Calculated properties

wurtzite AlN co-doped with Sr (8.33% of cation sites) and Hf (8.33% of cation sites), single-domain, fully relaxed Al₄₀Sr₄Hf₄N₄₈ supercell, one special quasi-random structure | r2SCAN+rVV10 (remark: this method missed its lab check) | piezoelectric coefficient d33: 7.4 pm/V | piezoelectric coefficient d31: -3.1 pm/V | piezoelectric coefficient d15: -4.0 pm/V | d33,f piezo coefficient of a clamped thin film (c-axis direction): 5.01 pm/V
polar orthorhombic (Pca21) HfO2 with Si on 3.12% of the cation sites and Ti on 3.12% of the cation sites, stress-free, one quasi-random Hf30SiTiO64 cell, single domain, axis 1 the long one and 3 along the polarization as counted from fluorite | HSE (remark: not checked against measurements) | piezoelectric coefficient d33: -2.9 pm/V | piezoelectric coefficient d31: -10.2 pm/V | piezoelectric coefficient d32: -0.7 pm/V | piezoelectric coefficient d15: -12.1 pm/V | piezoelectric coefficient d24: 6.1 pm/V | d33,f piezo coefficient of a clamped thin film (c-axis direction): -4.75 pm/V
Hf₀.₅Zr₀.₅O₂ (polar orthorhombic, No. 29) doped with Sc and Ta on 3.12% and 3.12% of the cation sites respectively, stress-free, one Hf₁₅Zr₁₅ScTaO₆₄ SQS, monodomain, 1 = long axis, 3 = polarization direction with fluorite as the nonpolar reference | DFT-LDA (remark: not checked against measurements) | piezoelectric coefficient d33: -2.9 pm/V | piezoelectric coefficient d31: -1.3 pm/V | piezoelectric coefficient d32: -2.2 pm/V | piezoelectric coefficient d15: -1.9 pm/V | piezoelectric coefficient d24: 8.1 pm/V | d33,f piezo coefficient of a clamped thin film (c-axis direction): -4.13 pm/V
polar orthorhombic (Pca21) ZrO2 with La on 6.25% of the cation sites, Ge on 3.12% of the cation sites and compensating vacancies on 1.56% of the O sites, stress-free, one quasi-random Zr29La2GeO63 cell, single domain, axis 1 the long one and 3 along the polarization as counted from fluorite | GGA-PBEsol (remark: not checked against measurements; uncertain, as one strain is very soft) | piezoelectric coefficient d33: -1.8 pm/V | piezoelectric coefficient d31: -1.1 pm/V | piezoelectric coefficient d32: -2.9 pm/V | piezoelectric coefficient d15: 7.1 pm/V | piezoelectric coefficient d24: 11.3 pm/V
zirconium-doped wurtzite Zn₀.₆₇Mg₀.₃₃O (2.08% of the cation sites) with 2.08% compensating cation vacancies, single-domain, fully relaxed Zn₃₀Mg₁₆ZrO₄₈ supercell, one special quasi-random structure | r2SCAN+rVV10 (remark: this method missed its lab check) | piezoelectric coefficient d33: 36.6 pm/V | piezoelectric coefficient d31: -14.0 pm/V | piezoelectric coefficient d15: -9.6 pm/V | d33,f piezo coefficient of a clamped thin film (c-axis direction): 14.55 pm/V
wurtzite Al0.75Sc0.25N with C on 4.17% of the anion sites and O on 4.17% of the anion sites, stress-free, one quasi-random Al36Sc12C2N44O2 cell, single domain | r2SCAN+rVV10 (remark: this method missed its lab check) | piezoelectric coefficient d33: 17.1 pm/V | piezoelectric coefficient d31: -6.1 pm/V | piezoelectric coefficient d15: -2.3 pm/V | d33,f piezo coefficient of a clamped thin film (c-axis direction): 10.58 pm/V
polar orthorhombic (Pca21) Hf0.5Zr0.5O2 with uncompensated vacancies on 4.69% of the O sites, stress-free, one quasi-random Hf16Zr16O61 cell, single domain, axis 1 the long one and 3 along the polarization as counted from fluorite | r2SCAN+rVV10 (remark: not checked against measurements) | piezoelectric coefficient d33: -4.9 pm/V | piezoelectric coefficient d31: -1.2 pm/V | piezoelectric coefficient d32: -2.1 pm/V | piezoelectric coefficient d15: -2.0 pm/V | piezoelectric coefficient d24: 7.3 pm/V | d33,f piezo coefficient of a clamped thin film (c-axis direction): -6.09 pm/V
Lu-substituted wurtzite GaN (41.7% cation-site substitution), single-domain, fully relaxed Ga₂₈Lu₂₀N₄₈ supercell, one special quasi-random structure | GGA-PBEsol (remark: the same calculation in r2SCAN+rVV10 missed its lab check) | piezoelectric coefficient d33: 19.8 pm/V | piezoelectric coefficient d31: -8.1 pm/V | piezoelectric coefficient d15: -4.2 pm/V | d33,f piezo coefficient of a clamped thin film (c-axis direction): 9.67 pm/V
wurtzite GaN co-doped with Ca (16.7% of cation sites) and Si (16.7% of cation sites), single-domain, fully relaxed Ga₃₂Ca₈Si₈N₄₈ supercell, one special quasi-random structure | GGA-PBEsol (remark: the same calculation in r2SCAN+rVV10 missed its lab check; functionals disagree widely) | piezoelectric coefficient d33: 4.4 pm/V | d33,f piezo coefficient of a clamped thin film (c-axis direction): 2.80 pm/V
polar orthorhombic (Pca21) Hf₀.₅Zr₀.₅O₂ with V on 6.25% of the cation sites and N on 3.12% of the anion sites, stress-free, one Hf₁₅Zr₁₅V₂O₆₂N₂ SQS, monodomain, 1 = long axis, 3 = polarization direction with fluorite as the nonpolar reference | DFT-LDA (remark: not checked against measurements; functionals disagree widely) | piezoelectric coefficient d33: -7.3 pm/V | d33,f piezo coefficient of a clamped thin film (c-axis direction): -10.46 pm/V
polar o-Hf₀.₅Zr₀.₅O₂ with 6.25% of the cations replaced by Ni and 3.12% of the O sites left vacant as compensation, stress-free, one Hf₁₅Zr₁₅Ni₂O₆₂ SQS, monodomain, 1 = long axis, 3 = polarization direction with fluorite as the nonpolar reference | r²SCAN (remark: not checked against measurements) | piezoelectric coefficient d33: -0.6 pm/V | piezoelectric coefficient d31: -2.1 pm/V | piezoelectric coefficient d32: -2.2 pm/V | piezoelectric coefficient d15: -1.4 pm/V | piezoelectric coefficient d24: 8.8 pm/V | d33,f piezo coefficient of a clamped thin film (c-axis direction): -1.95 pm/V
indium-doped wurtzite AlN (8.33% of cation sites) with dopants filling consecutive basal planes in turn, variable-cell relaxation to zero stress, Al₄₄In₄N₄₈ supercell, single-domain state | r2SCAN+rVV10 (remark: this method missed its lab check) | piezoelectric coefficient d33: 5.0 pm/V | piezoelectric coefficient d31: -2.2 pm/V | piezoelectric coefficient d15: -3.1 pm/V | d33,f piezo coefficient of a clamped thin film (c-axis direction): 3.78 pm/V